Computed values

niobium disulfide (R-3m), -0.5% biaxial strain parallel to (0001)
functional: rVV10
calculated band-gap energy: 0.00 eV
lab value: unstrained NbS2 (2H, P63/mmc): band gap = 0 eV (a metal, no gap)

CuPt4Al5 (P4/m)
functional: PBEsol+SOC
calculated band-gap energy: 0.00 eV

Y2SSe2 (Immm), under biaxial strain of +3% in the (100) plane, other dimensions fixed
functional: DD-r²SCANH
calculated band-gap energy: 2.40 eV

CdZn2Se3 (Cc)
functional: MS-B86bl
calculated band-gap energy: 1.27 eV

FrOsF6 (R-3m)
functional: HSE06+SOC
calculated band-gap energy: 3.30 eV

ZnPbO3 (R-3)
functional: GW (G₀W₀@HSE06)
calculated band-gap energy: 1.41 eV

TiRhPt (P63/mmc)
functional: HSE12s
calculated band-gap energy: 0.00 eV

Li2BaAsP (I4mm)
functional: revTPSS
calculated band-gap energy: 0.29 eV

La2PtAu (R3m)
functional: DFT-HSE06
calculated band-gap energy: 0.00 eV

rock-salt magnesium selenide (Fm-3m), uniaxial [001] strain of +1.2%
functional: DFT-PBEsol
calculated band-gap energy: 1.69 eV
lab value: unstrained MgSe (zinc blende, F-43m): band gap = 4.05 eV (300 K)

ordered TaNbVAs0.5P2.5 (Cm)
functional: DFT-HSE06
calculated band-gap energy: 0.00 eV

KSrRhF6 (P312)
functional: DFT-r2SCAN
calculated band-gap energy: 2.62 eV

Cu3S2 (R32), in the unit cell of Pd3S2
functional: DFT-PBEsol
calculated band-gap energy: 0.00 eV

CuAgZnSiSTe3 (P1), -1.6% biaxial strain parallel to (001)
functional: DFT-HSE06
calculated band-gap energy: 1.17 eV

ScTaB4 (P6/mmm)
functional: WC
calculated band-gap energy: 0.00 eV

LaSiAl3 (I4mm)
functional: DFT-HSE06
calculated band-gap energy: 0.00 eV